Calculated properties

When the gas-phase reaction MoOF4 + Si(OCH3)(OSiH3)3 → Mo(OSi(OSiH3)3)(CH3O)F4 (second reactant: a molecular model of a methoxy group; surface modeled: silica) is calculated with transition-state theory with Eckart tunneling on r²SCAN-D4//ωB97X-D3(BJ) (ωB97X-V for some structures) (remark: not checked against measurements), the log10 of the high-pressure-limit rate constant (cm³ molecule⁻¹ s⁻¹) at 100 °C is -22.3, the log10 of the high-pressure-limit rate constant (cm³ molecule⁻¹ s⁻¹) at 200 °C is -21.2, the log10 of the high-pressure-limit rate constant (cm³ molecule⁻¹ s⁻¹) at 300 °C is -20.4 and the log10 of the high-pressure-limit rate constant (cm³ molecule⁻¹ s⁻¹) at 400 °C is -19.8.
We ran transition-state theory with Eckart tunneling on PW6B95-D3(BJ)//ωB97X-D3(BJ) on the abstraction reaction Zn(CH$_{3}$)$_{2}$ + Cl → Zn(CH$_{2}$)(CH$_{3}$) + HCl in the gas phase (remark: overstated, as the saddle lies below the reactants; the pair may be trapped as a complex) and found that its log10 of the high-pressure-limit rate constant (cm³ molecule⁻¹ s⁻¹) at 100 °C is -9.4, its log10 of the high-pressure-limit rate constant (cm³ molecule⁻¹ s⁻¹) at 200 °C is -9.3, its log10 of the high-pressure-limit rate constant (cm³ molecule⁻¹ s⁻¹) at 300 °C is -9.3 and its log10 of the high-pressure-limit rate constant (cm³ molecule⁻¹ s⁻¹) at 400 °C is -9.3.
When the gas-phase oxidative addition Rh(hfac)(CO)$_{2}$ + H$_{2}$O → RhH(hfac)(OH)(CO)$_{2}$ (hfac: hexafluoroacetylacetonate) is calculated with transition-state theory with Eckart tunneling on PBE0-D3(BJ)//ωB97X-D3(BJ) (remark: the same calculation in ωB97M-V missed its lab check on rates; may be far slower at low pressure), the log10 of the high-pressure-limit rate constant (cm³ molecule⁻¹ s⁻¹) at 100 °C is -37.9, the log10 of the high-pressure-limit rate constant (cm³ molecule⁻¹ s⁻¹) at 200 °C is -32.7, the log10 of the high-pressure-limit rate constant (cm³ molecule⁻¹ s⁻¹) at 300 °C is -29.2 and the log10 of the high-pressure-limit rate constant (cm³ molecule⁻¹ s⁻¹) at 400 °C is -26.7.
We ran transition-state theory with Eckart tunneling on CCSD(T)//ωB97X-D3(BJ) on the gas-phase formation of SiBr(CH$_{3}$)$_{3}$ and HCl from SiCl(CH$_{3}$)$_{3}$ and HBr by protonolysis (remark: the same calculation in ωB97M-V missed its lab check on rates; its basis overbinds saddles with such heavy atoms, so the barrier is probably too low) and found that its log10 of the high-pressure-limit rate constant (cm³ molecule⁻¹ s⁻¹) at 100 °C is -34.9, its log10 of the high-pressure-limit rate constant (cm³ molecule⁻¹ s⁻¹) at 200 °C is -30.3, its log10 of the high-pressure-limit rate constant (cm³ molecule⁻¹ s⁻¹) at 300 °C is -27.2 and its log10 of the high-pressure-limit rate constant (cm³ molecule⁻¹ s⁻¹) at 400 °C is -25.1.
When the gas-phase addition of HF to MoO$_{2}$Cl$_{2}$ to form MoO(OH)Cl$_{2}$F is calculated with transition-state theory with Eckart tunneling on r²SCAN-D4//ωB97X-D3(BJ) (remark: not checked against measurements; may be far slower at low pressure), the log10 of the high-pressure-limit rate constant (cm³ molecule⁻¹ s⁻¹) at 100 °C is -19.0, the log10 of the high-pressure-limit rate constant (cm³ molecule⁻¹ s⁻¹) at 200 °C is -17.9, the log10 of the high-pressure-limit rate constant (cm³ molecule⁻¹ s⁻¹) at 300 °C is -17.0 and the log10 of the high-pressure-limit rate constant (cm³ molecule⁻¹ s⁻¹) at 400 °C is -16.5.
We ran transition-state theory with Eckart tunneling on ωB97M-V//ωB97X-D3(BJ) (ωB97X-V for some structures) on the gas-phase ligand exchange W(CH3)F5 + Al(CH3)3 → W(CH3)2F4 + Al(CH3)2F (remark: not checked against measurements; in ωB97M-V at 300 °C it's limited by collisions, so only an upper bound; overstated, as the saddle lies below the reactants) and found that its log10 of the high-pressure-limit rate constant (cm³ molecule⁻¹ s⁻¹) at 100 °C is -9.5, its log10 of the high-pressure-limit rate constant (cm³ molecule⁻¹ s⁻¹) at 200 °C is -9.5, its log10 of the high-pressure-limit rate constant (cm³ molecule⁻¹ s⁻¹) at 300 °C is -9.5 and its log10 of the high-pressure-limit rate constant (cm³ molecule⁻¹ s⁻¹) at 400 °C is -9.6.
We ran transition-state theory with Eckart tunneling on ωB97M-V//ωB97X-D3(BJ) on the gas-phase formation of W(CH$_{3}$)$_{5}$I and CH$_{4}$ from W(CH$_{3}$)$_{6}$ and HI by protonolysis (remark: this method missed its lab check on rates) and found that its log10 of the high-pressure-limit rate constant (cm³ molecule⁻¹ s⁻¹) at 100 °C is -20.3, its log10 of the high-pressure-limit rate constant (cm³ molecule⁻¹ s⁻¹) at 200 °C is -19.0, its log10 of the high-pressure-limit rate constant (cm³ molecule⁻¹ s⁻¹) at 300 °C is -18.2 and its log10 of the high-pressure-limit rate constant (cm³ molecule⁻¹ s⁻¹) at 400 °C is -17.6.
We ran transition-state theory with Eckart tunneling on PBE0-D3(BJ)//ωB97X-D3(BJ) on the gas-phase formation of InBrCl$_{2}$ and HCl from InCl$_{3}$ and HBr by protonolysis (remark: the same calculation in ωB97M-V missed its lab check on rates; overstated, as the saddle lies below the reactants) and found that its log10 of the high-pressure-limit rate constant (cm³ molecule⁻¹ s⁻¹) at 100 °C is -9.7, its log10 of the high-pressure-limit rate constant (cm³ molecule⁻¹ s⁻¹) at 200 °C is -10.2, its log10 of the high-pressure-limit rate constant (cm³ molecule⁻¹ s⁻¹) at 300 °C is -10.6 and its log10 of the high-pressure-limit rate constant (cm³ molecule⁻¹ s⁻¹) at 400 °C is -10.9.